Q: What does r2SCAN meta-GGA give for Mn impurity at the hcp Ru (10-12)[1-210] symmetric tilt GB (taking the place of ruthenium atoms, 1.46 solute atoms per square nanometre)?
A: The shortest manganese-ruthenium distance is 2.51 Å, the manganese solute charge by Bader partitioning is 0.64 e and the increase in normal expansion over the pure, solute-free grain boundary is -0.03 Å.

Task: estimate the r2SCAN meta-GGA result for Mn substituting for Al at the Σ3 (111)[1-10] symmetric tilt grain boundary in CsCl-type RuAl (3.24 solute atoms per nm²) (remark: the solute's site lies off the boundary plane).
Answer: shortest manganese-ruthenium distance 2.53 Å, shortest manganese-aluminum distance 3.05 Å, manganese solute charge by Bader partitioning 0.72 e, increase in normal expansion over the pure, solute-free grain boundary -0.01 Å and magnetic moment at the Mn solute site 3.23 μ_B